First-principles data

## normal O site near the interface of an amorphous SiO₂ film on amorphous InGaZnO₄, 2.2 Å into the amorphous InGaZnO4 from interface 1, total charge +1, reaction: O-H → H on another O, sought towards the channel's middle
HSE06 + transition-state theory with a kT/h prefactor results
remark: one path at one site in one model; not checked against measurements
log10(kf/s⁻¹) with zero-point energy correction at 125 °C: 8.2
log10(kf/s⁻¹) with zero-point energy correction at 400 °C: 10.4

## Ga-O scission by HO₂⁻(aq) (no O-O scission in the anion, Ga₂O₃ modeled as the cluster Ga(OH)₂(H₂O)-OGa(OH)₂(H₂O)), 3 added explicit waters, c(etchant) = 1 mol/L, via initial addition of the new group to the metal
B3LYP-D4/C-PCM results
remark: this method missed its lab check; the metal has fewer neighbors than in many solids, so may react far more easily than its film; the metal may hold too few waters; ωB97M-V's barriers on metals are below measured ones; forms with a further bridge, which can be much lower, were left out
free energy rise between the two structures that determine the ωB97M-V barrier (25 °C): 46.8 kJ/mol

## clean Ir(111) surface, Cl atom (bonded to Si) of intact adsorbed SiCl4, adsorbed at an areal density of 0.98/nm²
r2SCAN+rVV10 results
remark: at best metastable, as a reacted form is lower
r(Cl-Si): 2.08 Å
vertical distance above the highest heavy atom of the adsorbate-free surface: 4.5 Å

## amorphous MoO₃ with an OH density of 4.1 nm⁻², as a model of native Mo oxide, MoCl5 adsorbed on a full inhibitor layer of ethanol (bound by EtOH + OH* → C2H5O* + H2O; 3.4 per nm²), surface cell area 1.46 nm²
optB88-vdW//r2SCAN+rVV10 results
remark: not checked against measurements; one patch of a glass that a learned potential made
molecular adsorption energy, E(surface + molecule) − E(surface) − E(molecule): -1.56 eV

## an extra Ca atom in organosilicate glass (SiCOH) with CH2 as a quarter of its bridges, mean over cells' lowest sites
PBEsol on r2SCAN geometries results
remark: not checked against measurements; the glass is a bond-switching model
(+2/0) CTL above the VBM: 2.79 eV

## 4H-silicon carbide, Cr substitutional on Si, lowest-energy configuration for each charge state
DFT-r2SCAN results
remark: not checked against measurements
V_rel (q = 0): 3.0 Å3
slope of the defect formation energy versus biaxial strain in the (001) plane (tensile positive) for charge state 0: -88 meV/%
∂E_form/∂ε for [100] uniaxial loading with free lateral relaxation, tensile strain positive, charge 0: -35 meV/%

## Hf₀.₅Zr₀.₅O₂ (polar orthorhombic Pca2₁) doped with Co on 3.12% of the cation sublattice and charge-balanced by vacancies on 1.56% of O sites, σ = 0, single SQS configuration, Zr₁₆Hf₁₅CoO₆₃
r2SCAN+rVV10 results
remark: not checked against measurements
bulk modulus (Voigt–Reuss–Hill average): 213 GPa
isotropic aggregate shear modulus, (GV + GR)/2: 107 GPa

## free-standing rutile (P42/mnm) TiO₂(101) slab with 6 cation layers, 2×1 supercell, 2 × (NH substituted for O) per 50 Å² cell on each surface
r2SCAN+rVV10 results
remark: not checked against measurements
mean d(M–NH) for surface NH bonded to 2 cations: 1.91 Å
mean QTAIM charge of surface NH with 2 nearest-neighbour cations: -0.92 e
mean surface M–(μ_2-O) bond distance: 1.83 Å
average Bader charge on surface O atoms bonded to 2 cations: -1.07 e
mean surface M–(μ_3-O) bond distance: 1.96 Å
average Bader charge on surface O atoms bonded to 3 cations: -1.19 e

## GaN [P63mc], wurtzite structure, under a constant hydrostatic pressure of 4 GPa, in tension along [0001], other stresses relaxed, stress and strain counted from the hydrostatic state
DFT-r2SCAN results
transverse strain ε⊥ orthogonal to [21̄1̄0] and the load under an applied tensile strain of 15%: -1.5 %
transverse strain ε⊥ orthogonal to [21̄1̄0] and the load under an applied tensile strain of 16.2%: -1.4 %
transverse strain ε⊥ orthogonal to [21̄1̄0] and the load under an applied tensile strain of 17.5%: -1.3 %

## amorphous In-Zn-O with In:Zn = 1:2, In atom (with a share of the trapped electrons; neighbours O at 2.17, 2.20, 2.34 and 2.45 Å; nearest metal Zn at 2.68 Å; 2.53 Å from the defect) at interstitial H (charge -1; as a hydroxyl; nearest metals Zn at 2.5 Å, Zn at 2.5 Å, In at 2.5 Å, Zn at 2.6 Å and Zn at 2.8 Å)
LAK on r2SCAN geometries results
remark: such values missed their lab check, which had only other elements; a learned potential made the glass; metals trap two of the electrons, and in HSE06 such forms are almost never as stable as charge +1
C_Q(¹¹⁵In): -389 MHz
electric field gradient asymmetry parameter: 0.27

## gaseous [WCl5]2
PBE0-D3(BJ) results
remark: a ground state's spin is unsure
open-shell broken-symmetry singlet energy relative to the triplet: 1.1 kJ/mol

## interstitial B at the Σ7 (321)[-111] symmetric tilt grain boundary in CsCl-type NiAl, solute concentration per unit boundary area: 1.09 nm⁻²
DFT-r2SCAN results
minimum B-Ni distance: 1.98 Å
minimum B-Al distance: 2.21 Å
Bader charge of the B solute: -1.56 e
GB expansion along the plane normal, referenced to the clean GB: 0.07 Å

## gas-phase reaction between MoBr₄ and CH₃ yielding MoBr₃ and CH₃Br by abstraction
PW6B95-D3(BJ)//ωB97X-D3(BJ) results
remark: the same calculation in ωB97M-V missed its lab check on transition metals' reaction enthalpies
heat of reaction ΔH at 298 K: -9.9 kJ/mol

## MoF₂/Mo(110)
rev-vdW-DF2 results
q_Bader(ads): -0.73 e
work function change upon adsorption at one adsorbate per 1.12 nm²: -0.10 eV
upper end of the adsorbate's harmonic vibrational spectrum: 502 cm-1

## Cu (copper) [#225], vacancy-trapped carbon, equilibrated vacancies, P_CH₄ = P_H₂ = 1 bar, provided no compound phase forms
PBEsol on rescaled r2SCAN geometries results
remark: not checked against measurements
log₁₀ ceq (dissolved C atoms per host atom, T = 100 °C): -55.9
log₁₀ ceq (dissolved C atoms per host atom, T = 400 °C): -28.2
log₁₀ ceq (dissolved C atoms per host atom, T = 800 °C): -15.1

## amorphous Ga2O3, O atom (of a hydroxyl; neighbours Ga at 1.84 Å (which has 4 O), Ga at 2.10 Å (5 O); H at 1.003 Å; 1.0 Å from the defect) at interstitial H (charge -1; as a hydroxyl; nearest metals Ga at 2.5 Å, Ga at 2.5 Å, Ga at 2.8 Å, Ga at 3.0 Å and Ga at 3.0 Å)
DFT-r2SCAN results
remark: such values missed their lab check; a learned potential made the glass; metals trap two of the electrons, and in HSE06 such forms are almost never as stable as charge +1; includes a lasting rearrangement of the glass
C_Q (e²qQ/h) of ¹⁷O: 6.29 MHz
electric field gradient asymmetry parameter: 0.60

## hydroxyl-covered (0001) face of alpha-Al₂O₃ bearing 15.3 bridged OH groups per square nanometre, surface O atom (bonded to H and 2 Al, and to Al of the adsorbate; donating an H bond to O; 0.1 Å below the adsorbate-free surface's top heavy atom) beside the adsorbed product of the step O-AlMe2* + O3 → O-AlMe(OOOMe)* (earlier: AlMe3 monomer binds at O-H and loses Me as CH4), adsorbed at an areal density of 0.73/nm²
PBEsol ΔSCF on r2SCAN+rVV10 geometries results
remark: its lab check passed, but had no case like this; the product may have lower forms
O 1s core-electron binding energy (CEBE) from the adsorbate-free substrate's vacuum level on a scale anchored to one measured line: 535.88 eV
XPS chemical shift of O 1s from the substrate component: 1.54 eV

## α-cristobalite SiO₂(101) with 4.9 single Si-OH groups per nm², reaction O-H* + SiPh(OMe)3 → O-SiPh(OMe)2* + MeOH (first ligand exchange), 1.63 nm² supercell
HSE06-D3(BJ)//r2SCAN+rVV10 results
remark: not checked against measurements
E_ads before reaction (negative = bound): -1.26 eV
E(separated products) − E(separated reactants): -0.78 eV
reaction energy at the most stable site found, from separated reactants to separated products: -1.06 eV
energy of reaction from isolated reactants to adsorbed products, before any product desorbs: -1.19 eV
product desorption energy: 0.41 eV

## substrate-free Hf₀.₅Zr₀.₅O₂ film 6 cation layers thick, cut parallel to the (100) plane of the monoclinic P21/c crystal, alternating Hf and Zr planes, 1 O per surface per 27 Å² cell replaced by 2 Cl each
r2SCAN+rVV10 results
remark: not checked against measurements
average bond length of surface Cl bonded to 1 cation: 2.41 Å
average partial charge (Bader) on surface Cl attached to 1 cation: -0.62 e
mean surface M–(μ_2-Cl) bond distance: 2.54 Å
average Bader charge on surface Cl atoms bonded to 2 cations: -0.63 e
mean surface M–(μ_2-O) bond distance: 1.93 Å
average Bader charge on surface O atoms bonded to 2 cations: -1.16 e

## a-InGaZnO₄, Zn atom (bonded to 3 O and 1 H; to 4 O without the defect; 1.74 Å from the defect) at interstitial H (charge -1; as H on metal; nearest metals Ga at 1.7 Å, Zn at 1.7 Å, Ga at 3.0 Å, In at 3.3 Å and Ga at 3.4 Å)
DFT-r2SCAN results
remark: not checked against measurements; a learned potential made the glass; the structure isn't a minimum in HSE06; usually not the lowest form at this charge; without the cell's charged background, about 0.2 eV higher per unit of positive charge; with the core hole its sign may differ
initial-state Zn 1s binding energy relative to the average for zinc in the defect-free film: 0.61 eV
Zn 1s binding energy shift without final-state effects, relative to the same atom in the absence of the defect: 0.16 eV

## AlMe2Cl on H-terminated Si(100)-(2×1) with one H per dimer atom, molecular adsorbate, areal density 0.85 nm⁻²
r2SCAN+rVV10 results
total Bader charge summed over the adsorbate atoms, net of nuclear charge: 0.00 e
vacuum level shift upon adsorption: 0.12 eV

## the aqueous conversion of [Ti(C2H3O3)(OH)3(H2O)] (distorted octahedral, singlet, ligand bound by 1 alcohol OH and 1 carboxyl O, protonated at coordinated alcohol O) to [Ti(C2H2O3)(OH)2(H2O)] (trigonal bipyramidal, singlet, ligand bound by 1 alcohol O and 1 carboxyl O), balanced by liquid water; ligand, in any protonation state: glycolate
r2SCAN-D4/SMD//B3LYP-D4 with no outer waters results
remark: not checked against measurements
Gibbs energy change under standard-state conditions at 25 °C: 1.7 kJ/mol

## the gas-phase dissociation PFBr2 → PBr2 + F
r2SCAN-D4//ωB97X-D3(BJ) results
remark: not checked against measurements
bond cleavage energy at 0 K: 4.80 eV

## IrSi [Pnma], O trapped at a vacancy of Si, O next to 2 Si and 1 Ir, including the vacancy's formation, O taken from H2O with release of H2, removed Si referred to the pure element
PBEsol on rescaled r2SCAN geometries results
remark: not checked against measurements
solution energy without ZPE correction: 5.17 eV
E_sol incl. r2SCAN ZPE: 4.94 eV